First-principles data

1. third transition state in the aqueous cleavage of the Si-H bond of SiF3-H by F⁻ with NH4⁺, 3 further explicit waters, etchant at 1 mol/L, its parts already together, associative path; at this point: Si-H breaks and 3 H transfers: ωB97M-V/SMD//B3LYP-D4 Wiberg bond order between the central Si and the leaving H 0.40, q_IAO(central Si) 1.89 e, partial charge on the leaving hydrogen from intrinsic atomic orbital analysis -0.27 e
2. (100) surface of Si0.5Ge0.5 in the 2×1 reconstruction with one Cl at each end of every dimer, etch step (*Ge)2SiCl2 + H(g) → (*Ge)SiHCl2 + *Ge• (H• breaking the Si-Ge back bond, from the Si side; once the site has reacted with 1 Cl2), site with one Si having initial d(Si–Cl) = 2.03, 2.09 Å and d(Si–Ge) = 2.37, 2.43 Å, breaking the 2.43 Å bond, cell area 1.22 nm²: rev-vdW-DF2//r²SCAN+rVV10 (remark: r2SCAN+rVV10 missed its lab check on barriers; a lower path may exist; for an etchant aimed at that atom, though a free one may go elsewhere; includes the strain of a crowded layer; one random arrangement of the alloy; semilocal DFT tends to lower or remove radicals' barriers; the saddle may be that of another motion) activation energy Ea with respect to the adsorbed reactant state 0.04 eV, ETS (relative to separated reactants) -0.03 eV, activation energy of the reverse reaction 1.65 eV, overall activation barrier ΔE‡ (largest uphill difference between any state and a subsequent one) 0.04 eV